Calculated properties

r2SCAN run on Be13Si2P6 (space group I-43m) finished: crystal density = 2.20 g/cm3, E_compound − E_competing phases = 100 meV atom⁻¹, atomization energy per atom = 3.92 eV atom⁻¹